According to GGA-PBE, TiSi (titanium monosilicide) [Cmcm] has a DOS near EF (about ±0.4 eV) of 0.588 states/eV per atom.

At the DFT-LDA level, Bi₄NI [P3m1] shows a DOS near EF (about ±0.4 eV) of 0.342 states/eV per atom.